Si4CGe3 (space group P-4m2) was studied in optPBE-vdW, where its density of states within about 0.4 eV of the Fermi energy equals 0.082 states/eV per atom.
A neutral vacancy on the Si sublattice (site 5 of 7) in CGe$_2$Si$_7$ (space group R3m) (30-atom supercell) was studied in DFT-HSE06, where its density of states within about 0.4 eV of the Fermi energy equals 0.178 states/eV per atom.
A neutral vacancy on the Ir sublattice (site 1 of 3) in Ge$_3$InIr$_4$Sr$_2$ (space group P$\bar{4}$m2) (30-atom supercell) was studied in DFT-PBEsol, where its density of states within about 0.4 eV of the Fermi energy equals 0.481 states/eV per atom.
Within BLYP, neutral antisite P on the Mn sublattice in MnPPd (space group P31m) (27-atom supercell) is found to have a density of states within about 0.4 eV of the Fermi energy of 0.617 states/eV per atom, a spin polarisation near the Fermi level of -33.20 %, a cell spin magnetic moment of 16.31 μ_B and a maximum spin magnetic moment on a single atom of 2.538 μ_B.
An O-for-C substitution in CSc$_2$ (space group P$\bar{3}$m1) (1 out of 9) was studied in r²SCAN+D3(BJ), where its density of states within about 0.4 eV of the Fermi energy equals 0.769 states/eV per atom.
Within DFT-PBEsol, neutral antisite Ba on the Sr sublattice in ordered Ba$_{0.5}$Sr$_{0.5}$Zn (space group R3m) (28-atom supercell) is found to have a density of states within about 0.4 eV of the Fermi energy of 0.957 states/eV per atom.
Within HISS, a neutral vacancy on the P sublattice (next to 3 Fe and 6 Mn) in Fe2P-type FeMnP (27-atom supercell) is found to have a density of states within about 0.4 eV of the Fermi energy of 0.165 states/eV per atom, a spin polarisation near the Fermi level of 64.40 %, a cell spin magnetic moment of 49 μ_B and a maximum spin magnetic moment on a single atom of 3.875 μ_B.
C substituting for Si in Ti5Si3 (space group P63/mcm) (16.7% C) was studied in DFT (LDA), where its density of states within about 0.4 eV of the Fermi energy equals 0.680 states/eV per atom.
InPd$_5$Sc$_6$ (space group C2/m) was studied in rev-vdW-DF2, where its density of states within about 0.4 eV of the Fermi energy equals 0.750 states/eV per atom.
A Ga-for-Ge substitution (site 2 of 3) in AlCa$_2$Cu$_3$Ge$_4$ (space group P$\bar{4}$m2) (12.5% Ga substitution) was studied in DFT-PBEsol, where its density of states within about 0.4 eV of the Fermi energy equals 0.266 states/eV per atom.
Within DFT-PBEsol, a neutral Ir vacancy in IrWO5 (space group Amm2) (28-atom cell) is found to have a density of states within about 0.4 eV of the Fermi energy of 0.272 states/eV per atom.
Ga substituting for Rh in CaRhN (space group P42/mmc) (1 in 8) was studied in mBEEF, where its density of states within about 0.4 eV of the Fermi energy equals 0.412 states/eV per atom.
Within DFT-PBEsol, a Ga-for-Al substitution (site 8 of 15) in Al$_{13}$Co$_4$ (space group Pnnm) (1 out of 78) is found to have a density of states within about 0.4 eV of the Fermi energy of 0.318 states/eV per atom.
PdSn$_4$ (space group C2/m) was studied in DFT-HSE06, where its density of states within about 0.4 eV of the Fermi energy equals 0.399 states/eV per atom.
Within DFT-HSE06, Co$_2$CuFeGe$_8$La$_4$ (space group Cm) is found to have a density of states within about 0.4 eV of the Fermi energy of 0.304 states/eV per atom.
A Sb-for-S substitution (next to 3 Nb) in NbPtS$_4$ (space group P$\bar{3}$m1) (1 out of 16) was studied in r²SCAN+D3(BJ), where its density of states within about 0.4 eV of the Fermi energy equals 0.312 states/eV per atom.
Neutral antisite Ni on the Mn sublattice (14-fold site) in Co$_5$Mn$_4$Ni (space group P4/mmm) (40-atom supercell) was studied in BEEF-vdW, where its density of states within about 0.4 eV of the Fermi energy equals 1.145 states/eV per atom, its spin polarisation near the Fermi level equals 1.65 %, its cell spin magnetic moment equals 76.17 μ_B and its maximum spin magnetic moment on a single atom equals 3.042 μ_B.
An In-for-Pd substitution in Al$_7$Pd$_2$Y$_3$ (space group R$\bar{3}$m) (1 out of 8) was studied in DFT-r2SCAN, where its density of states within about 0.4 eV of the Fermi energy equals 0.422 states/eV per atom.
A Ta-for-Nb substitution (site 4 of 4) in Nb$_{15}$Rh (space group Pm$\bar{3}$m) (1 out of 30) was studied in r²SCAN+SOC, where its density of states within about 0.4 eV of the Fermi energy equals 1.116 states/eV per atom.
Within DFT-PBEsol, Ba substituting for La in La2Cu2O5 (space group Pbam) (1 in 8) is found to have a density of states within about 0.4 eV of the Fermi energy of 0.239 states/eV per atom.
Within HSE06+D3(BJ), a W-for-Mo substitution (next to 2 Mo, 5 Se and 1 Te) in ordered MoSe$_{1.5}$Te$_{0.5}$ (space group Pm) (1 out of 8) is found to have a density of states within about 0.4 eV of the Fermi energy of 0.150 states/eV per atom.
As$_2$In$_5$N$_2$P (space group Cm) was studied in r²SCAN+SOC, where its density of states within about 0.4 eV of the Fermi energy equals 0.033 states/eV per atom.
Co substituting for Ni in Mg3Ni4P4 (space group C2/m) (1 in 12) was studied in DFT-HSE06, where its density of states within about 0.4 eV of the Fermi energy equals 0.281 states/eV per atom.
Within vdW-DF2, neutral antisite S on the Pt sublattice (site 2 of 4) in ordered PtSSe$_{0.75}$Te$_{0.25}$ (space group Pm) (24-atom supercell) is found to have a density of states within about 0.4 eV of the Fermi energy of 0.208 states/eV per atom.